Calculated properties

When a Li–Fe defect pair (Li_Ga–Fe_Ga) in wurtzite GaN (charge 0, spin 5/2, about C1 symmetry, nucleus: Ga with 4 N at 1.94 to 1.95 Å, 3.21 Å from the atom with the most spin) is calculated with PBEsol on HSE06 geometries (remark: the ground state is unsure; may be spin-contaminated; not a gapped ground state in this method; the isotropic part lacks core polarization), the Fermi contact term for ⁶⁹Ga is 17.1 MHz and the ⁶⁹Ga anisotropic hyperfine parameter b (A∥ = a + 2b) is 2.37 MHz.

When the elementary step CH3NC(CH3)O* + O* → CH3C(O)NCH2* + OH* on Co(0001) is calculated with rev-vdW-DF2 (remark: not checked against measurements), the energy of reaction with all species adsorbed separately is 0.32 eV.

When Si-doped GaAlAs2 (P-4m2, 6.25% of Ga sites substituted, 6.8×10²⁰ cm⁻³) (chemically ordered alloy, periodic neutral impurities, r2SCAN lattice of the undoped host, spin-orbit coupling neglected) is calculated with r2SCAN meta-GGA (remark: not checked against measurements), the number of conduction electrons per impurity atom is 1.

When wurtzite Al0.67Sc0.33N co-doped with Mg (2.08% of cation sites) and Si (2.08% of cation sites) (zero stress, single Al30Sc16SiMgN48 SQS, homogeneous polarization switching via the nonpolar h-BN-like phase) is calculated with DFT-LDA (remark: the same calculation in r2SCAN+rVV10 missed its lab check; real films switch at far lower fields), the theoretical intrinsic coercivity from the steepest slope of the polarization-reversal path, forward is 8.3 MV/cm and the intrinsic coercive field from max. dE/dP along the path, backward switching is 7.8 MV/cm.

We ran HSE06 hybrid DFT on a substitutional Re impurity at the Hf site (Re_Hf) in monoclinic HfO2 [P21/c] and found that its d_min(Re–O), q = -5 is 2.08 Å and its off-center displacement of Re (charge state -5) is 0.61 Å.

When EtOH adsorbed on bare amorphous Al2O3 (coverage 0.90 per nm², reacted: split into C2H5O (on Al) and H (on O), 1 O-H bond opened) is calculated with r²SCAN+rVV10 (remark: not checked against measurements; one small patch, and a learned potential made the glass; other products may be lower), the reactive adsorption energy from the gas (negative if exothermic) is -2.26 eV.

We ran optB88-vdW//rev-vdW-DF2 on the surface reaction Ir(CH2CHCH2)3_ads → Ir(CH2CHCH2)2(CH2CCH2)_ads + H_ads on Ir(211) with 2.2 × 10¹⁴ cm⁻² of preadsorbed CH2CHCH2 (periodic surface cell of 1.82 square nanometres) (remark: the same calculation in rev-vdW-DF2 missed its lab check on clean surfaces' barriers) and found that its activation barrier relative to the adsorbed reactant is 0.73 eV, its energy of the activated complex relative to the reactant in the gas phase is -1.76 eV and its TS energy shift, covered minus clean surface, gas-referenced is 2.21 eV.

When a S–Li defect pair (S_O–Li_Ga) in monoclinic Ga2O3 (charge +2, on the Ga site with 6 O at 1.94 to 2.07 Å and the O site with 4 Ga at 1.87 to 2.07 Å, atom: S with 2 O at 1.60 Å, 1 Li at 2.30 Å and 1 Ga at 2.41 Å, part of the defect) is calculated with r2SCAN meta-GGA, the ground-state Bader charge of S is 1.25 e.